Simulation summary

compound & symmetry & case & method & remark & result \\
\hline
zinc-blende indium phosphide & F-43m, no. 216 & Ga substitutional on P (Ga_P), total spin moment of 3 μB in the +1 charge state and 2 μB in the 0 charge state & HISS & the same atoms are lower as another defect; the spin is unsure; such values missed their lab check & energy released on relaxing charge state +1 from the equilibrium geometry of charge state 0 to its own 0.29 eV; S (q = +1, from the q = 0 geometry) 20; ħω_eff, charge state q = +1, along the +1/0 configuration coordinate 14 meV; energy released on relaxing charge state 0 from the equilibrium geometry of charge state +1 to its own 0.34 eV; S (q = 0, from the q = +1 geometry) 19; ħω_eff, charge state q = 0, along the +1/0 configuration coordinate 17 meV \\
free pair of neutral neon and scandium atoms & - & lowest-lying electronic state obtained & scalar-relativistic r2SCAN & - & E_HOMO at R = 2.6 Å -3.52 eV; E_HOMO at R = 2.8 Å -3.57 eV; E_HOMO at R = 3 Å -3.61 eV; E_HOMO at R = 3.25 Å -3.64 eV \\
Al(NMe2)3 adsorbed on Ru(0001), with a quarter layer of O in hcp hollows (2×2) & - & undissociated, 0.99 molecules/nm² & rev-vdW-DF2 & not checked against measurements; counts from the monomer, though the vapour can be largely dimers & binding energy to the surface (negative if bound) -2.89 eV \\
near-interfacial V_O in an amorphous Al2O3/In3GaZn2O8 bilayer, both layers amorphous & - & 2.4 Å into the amorphous In3GaZn2O8 from interface 2, total charge 0, reaction: the O vacancy + H2 → 2 H on its cations & r2SCAN+rVV10 & one path at one site in one model; not checked against measurements & IS energy referenced to the separated reactants, neutral site and gas-phase H2 0.45 eV; transition-state energy relative to the isolated neutral site and gas-phase H2 1.82 eV; final-state energy on the reaction path, measured from the unreacted neutral site and isolated H2 0.94 eV \\
slab of Si(110) whose top-layer atoms are each capped with one H & - & etch step (*Si)(*SiH)2SiH + HBr(g) → (*Si)(*SiH)2SiBr + H2(g) (HBr replacing H), lateral cell size: 1.25 nm² & rev-vdW-DF2//r2SCAN+rVV10 & not checked against measurements & adsorption energy ΔE_ads of the unreacted species (more negative = more strongly bound) -0.15 eV; ΔE (separated reactants → separated products) -0.92 eV; ΔE (separated reactants → adsorbed products) -0.17 eV \\
gas-phase reaction BH3 → BH + H2 & - & - & r2SCAN-D4//PBE0-D3(BJ) & not checked against measurements; the program warned about an electronic state & 298 K reaction enthalpy 368.8 kJ mol⁻¹ \\
gaseous Zr(vinyl)(OMe)3 & - & name: trimethoxo(vinyl)zirconium & ωB97M-V//ωB97X-D3(BJ) & - & E(cation//cation) − E(cation//neutral) -1.02 eV \\
a-Al2O3 with a surface OH coverage of 7.2 per nm² & - & reaction [C4H10Si]H* + MoCl5 → [C4H10Si]MoCl4* + HCl at a full inhibitor layer of butylsilane (bound by SiH3(nBu) + H* → SiC4H11* + H2; 2.7 per nm²), less one molecule per cell,, surface cell area 1.11 nm², p = 10 Pa & transition-state theory on rev-vdW-DF2//r2SCAN+rVV10 & not checked against measurements; one patch of a glass that a learned potential made; the slab has a lower form; with estimated vibrations & lg(r_net / s⁻¹) per site, competing pathways excluded, T = 250 °C -1.2; lg(r_net / s⁻¹) per site, competing pathways excluded, T = 400 °C -1.1; lg(r_net / s⁻¹) per site, competing pathways excluded, T = 550 °C -0.9 \\
tetragonal (P42/nmc) Hf0.5Zr0.5O2 with Gd on 6.25% of the cation sites and compensating vacancies on 1.56% of the O sites & - & clamped to the polar phase's (111) plane at -2% biaxial strain, in its own lowest orientation, one quasi-random Hf15Zr15Gd2O63 cell & r2SCAN+rVV10 & the tetragonal cell is distorted, and is tetragonal only on average & effective coordination number of Gd 7.8; mean bond length around Gd 2.346 Å; effective coordination number of Hf 6.4; mean bond length around Hf 2.117 Å; effective coordination number of Zr 6.6; mean bond length around Zr 2.149 Å \\
gas-phase dissociative electron attachment e⁻ + GeH2Et2 → GeH2Et⁻ + C2H5 & - & - & CCSD(T)//ωB97X-D3(BJ) & not checked against measurements & thermochemical threshold Eth(0 K) 1.77 eV \\
Si–Si bond rupture in aqueous medium with OH⁻ as the etching species (silicon represented by the cluster SiH2F–SiH3) & - & explicit solvation by 3 further H2O, 1 mol dm⁻³ etchant, by an associative mechanism & r2SCAN-D4/SMD//B3LYP-D4 & this method missed its lab check & complexation free energy at 25 °C (reactant complex minus separated reactants) 35.1 kJ mol⁻¹; Gibbs free energy of the first intermediate (adduct) relative to the separated reactants at 25 °C -16.7 kJ mol⁻¹; ΔG(separated reactants → TS2) for Si–Si bond cleavage at 25 °C -0.1 kJ mol⁻¹; ΔG of the second intermediate vs. separated reactants (bond broken, new group bound to the center, 25 °C) -10.4 kJ mol⁻¹; Gibbs energy ΔG of the post-reactive complex relative to the reactants at infinite separation (25 °C) -116.4 kJ mol⁻¹ \\
Co substituting for Ni at the Σ5 (310)[001] symmetric tilt grain boundary in CsCl-type NiAl & - & substituting for Ni 1.2 Å from the boundary plane, one solute atom per 0.78 nm² & r2SCAN & not checked against measurements & segregation energy E_seg (zero: solute substituting in bulk NiAl, negative: bound) 0.16 eV \\